DFT results

DFT-HSE06 run on NiCo2Fe (I-4m2, no. 119), biaxial ε_∥ = -0.8%, (001) plane finished: computed energy gap = 0.00 eV
DFT-HSE06 run on cubic perovskite MgRbF3 finished: computed energy gap = 9.64 eV